DFT results

formula & space group & case & theory & result \\
\hline
rhombohedral Ca2AsI & R-3m & temperature: 300, doping: 19 & a constant relaxation time in r²SCAN with spin-orbit coupling & Seebeck coefficient with 10¹⁹ electrons per cm³ at 300 K from the bands alone -304 μV/K; Seebeck coefficient with 10¹⁹ holes per cm³ at 300 K from the bands alone 282 μV/K \\
tetragonal TaTiInO6 & P42nm & temperature: 300, doping: 19 & a constant relaxation time in r²SCAN with spin-orbit coupling & Seebeck coefficient with 10¹⁹ electrons per cm³ at 300 K from the bands alone -360 μV/K; Seebeck coefficient with 10¹⁹ holes per cm³ at 300 K from the bands alone 374 μV/K \\
rhombohedral MgBi2I2 & R-3m & temperature: 300, bands: hse06, doping: 19 & Boltzmann transport at a constant relaxation time (r²SCAN's bands fitted to HSE06's, with spin-orbit coupling) & Seebeck coefficient with 10¹⁹ electrons per cm³ at 300 K from the bands alone -176 μV/K; conductivity mass with 10¹⁹ electrons per cm³ at 300 K 0.18 mₑ; complexity factor with 10¹⁹ electrons per cm³ at 300 K 2.9; peak power factor with electrons at 300 K for 10 fs 32.3 μW/(cm K²); peak power factor with electrons at 300 K for 10 fs along the best axis 41.9 μW/(cm K²); ratio of the best axis's peak power factor with electrons at 300 K to the worst axis's at that doping 3.3 \\
tetragonal GaZnBS4 & I-4 & temperature: 300, doping: 19 & a constant relaxation time in r²SCAN & Seebeck coefficient with 10¹⁹ electrons per cm³ at 300 K from the bands alone -186 μV/K; Seebeck coefficient with 10¹⁹ holes per cm³ at 300 K from the bands alone 479 μV/K \\